DFT results

compound & case & theory & remark & result \\
\hline
gas-phase reaction Si(NEt2)4 + H2S → Si(NEt2)3(SH) + HNEt2 & - & transition-state theory on ωB97M(2)//PBE0-D3(BJ) & not checked against measurements; the barrier from the reactants' complex may be much higher & log10(k$_{obs}$/s⁻¹) under pseudo-first-order conditions, 100 Pa co-reactant, 200 °C -18.9; log10(k$_{obs}$/s⁻¹) under pseudo-first-order conditions, 100 Pa co-reactant, 300 °C -15.3; log10(k$_{obs}$/s⁻¹) under pseudo-first-order conditions, 100 Pa co-reactant, 400 °C -12.8 \\
monoclinic (P21/c) HfO2 with La on 12.5% of the cation sites and compensating vacancies on 3.12% of the O sites & clamped to the polar phase's (001) plane at -2% biaxial strain, in its own lowest orientation, one quasi-random Hf28La4O62 cell & GGA-PBEsol & not checked against measurements & average low-frequency dielectric constant at constant strain 19.2; zero-frequency out-of-plane permittivity, strain-clamped, with the long axis along the film normal and an in-plane twofold axis 17.1; tr(ε$_∞$)/3 4.93; smallest principal component of the clamped static dielectric tensor 16.9; intermediate principal component of the static permittivity tensor (clamped) 19.2; highest principal static k value at fixed strain 21.3 \\